{"formula": "C12H12O2", "sg": "P21/c", "xc": "r²SCAN+rVV10", "energy above the convex hull [meV/atom]": 187, "energy of cohesion [eV/atom]": 5.01, "crystal density [g/cm3]": 1.43}
{"formula": "Li2NbCl6", "sg": "Pnnm", "xc": "r2SCAN", "electron effective mass along the c axis [mₑ]": 5.8, "m_e* along b [mₑ]": 8.7, "electron m* (∥ a) [mₑ]": 13}
{"formula": "MoCrGaC", "sg": "P-6m2", "xc": "r2SCAN", "volume per atom [Å3/atom]": 12.5}
{"formula": "BiAsN", "sg": "Cm", "xc": "r²SCAN+rVV10 shifted to the HSE06 gap", "static refractive index n(0)": 3.35, "electronic part of the relative permittivity (ε_el)": 11.2, "n at 589 nm": 3.80, "optical birefringence (λ → ∞)": 0.687, "589 nm birefringence": 1.139, "lowest photon energy with direct absorption coefficient α_dir ≥ 1 μm⁻¹ [eV]": 1.41}
{"formula": "AgMg3Cl8", "sg": "C2/m", "xc": "HSE06", "size of the largest magnetic moment inside any silver atomic sphere [μ_B]": 0.42, "size of the largest magnetic moment inside any chlorine atomic sphere [μ_B]": 0.12}
{"formula": "BaCaSn3", "sg": "Cmce", "case": "Sn-119 Mossbauer data", "xc": "r2SCAN", "⟨δ⟩ relative to CaSnO3 or SnO2 [mm/s]": 2.18}
{"formula": "Sr2NiGa", "sg": "R3m", "xc": "r²SCAN+rVV10", "mean Sr Bader volume [Å³]": 35.8, "mean Ni Bader volume [Å³]": 26.1, "mean Ga Bader volume [Å³]": 27.7}
{"formula": "BaPt6Ga12", "sg": "R-3m", "xc": "r2SCAN", "occupation n_4p per Ga atom": 2.1, "gallium 4p band centre (filled states only, Fermi level at zero) [eV]": -4.34}